| compound | system | theory | result |
|---|---|---|---|
| gaseous OH⁺ | triplet, cation of: hydroxyl radical | ωB97X-D3(BJ) | r(O-H) 1.038 angstrom |
| the gas-phase abstraction Ni(acac)2 + OH → Ni(CH3C(O)CHC(CH2)O)(acac) + H2O | acac: acetylacetonate | ωB97X-D3(BJ) | length of the newly formed O–H bond in the second product 0.96 angstrom; Mayer bond order between the newly bonded O and H atoms in the second product 1.00; Hirshfeld atomic charge of O in the second reaction product -0.33 e |
| gas-phase oxidative addition Ir(EtCp) + CH3OH → IrH(CH3O)(EtCp) | - | ωB97X-D3(BJ) | internuclear distance R(O-H) of the ruptured bond in the reaction product 2.47 angstrom; BO_Mayer(O–H) of the broken bond in the product 0.00; interatomic distance R(Ir-O) of the newly created bond in the product 1.91 angstrom; MBO(Ir–O) for the new bond in the product 0.91; interatomic distance R(Ir-H) of the newly created bond in the product 1.61 angstrom; MBO(Ir–H) for the new bond in the product 0.95 |
| transition state of the gas-phase oxidative addition Ir(C2H4)Cp + CH3OH → IrH(C2H4)(CH3O)Cp | on the S = 0 spin surface | ωB97X-D3(BJ) | breaking O–H bond length 1.34 angstrom; breaking-bond O-H MBO 0.36; Ir-O distance (forming bond) 2.12 angstrom; Mayer bond order of the developing iridium–oxygen bond 0.43; Ir-H distance (forming bond) 1.64 angstrom; Mayer bond order of the developing iridium–hydrogen bond 0.57 |
| reactant complex of the gas-phase oxidative addition Ir(C2H4)Cp + H2O → IrH(C2H4)Cp(OH) | calculated as a singlet | ωB97X-D3(BJ) | O–H distance (bond broken in the reaction) 0.97 angstrom; O–H Mayer BO (bond cleaved in the reaction) 0.96; Ir–O distance (bond formed in the reaction) 2.22 angstrom; Ir-O Mayer bond order (bond formed by the reaction) 0.32; Ir–H distance (bond formed in the reaction) 2.64 angstrom; Ir-H Mayer bond order (bond formed by the reaction) 0.00 |
| transition state of the gas-phase oxidative addition Ru(PhEt) + CH3OH → RuH(CH3O)(PhEt) | singlet path; PhEt: ethylbenzene | ωB97X-D3(BJ) | breaking O–H bond length 1.19 angstrom; breaking-bond O-H MBO 0.51; Ru-O distance (forming bond) 2.16 angstrom; Mayer bond order of the developing ruthenium–oxygen bond 0.34; Ru-H distance (forming bond) 1.74 angstrom; Mayer bond order of the developing ruthenium–hydrogen bond 0.47 |
| activated complex through which H2O oxidatively adds to Pt(CH3)2 in the gas phase to yield PtH(CH3)2(OH) | on the S = 0 spin surface | ωB97X-D3(BJ) | breaking O–H bond length 1.61 angstrom; breaking-bond O-H MBO 0.22; Pt-O distance (forming bond) 2.08 angstrom; Mayer bond order of the developing platinum–oxygen bond 0.55; Pt-H distance (forming bond) 1.54 angstrom; Mayer bond order of the developing platinum–hydrogen bond 0.79 |
| transition state of the gas-phase oxidative addition Rh(C2H4)(acac) + H2O → RhH(C2H4)(acac)(OH) | singlet path; acac: acetylacetonate | ωB97X-D3(BJ) | breaking O–H bond length 1.54 angstrom; breaking-bond O-H MBO 0.28; Rh-O distance (forming bond) 2.01 angstrom; Mayer bond order of the developing rhodium–oxygen bond 0.68; Rh-H distance (forming bond) 1.52 angstrom; Mayer bond order of the developing rhodium–hydrogen bond 0.73 |